Computed values

SnSSe (R3m), neutral interstitial selenium, 24-site supercell, all Δμ = 0 relative to the elemental phases | r²SCAN+D3(BJ)-ATM (remark: doubtful: it includes the strain energy of another functional's geometry) | formation enthalpy 1.73 eV
ordered Cd$_{0.5}$Hg$_{0.25}$Zn$_{0.25}$S (I$\bar{4}$), neutral interstitial sulfur, 32-site supercell, all Δμ = 0 relative to the elemental phases | LDA (remark: doubtful: it includes the strain energy of another functional's geometry) | formation enthalpy 1.04 eV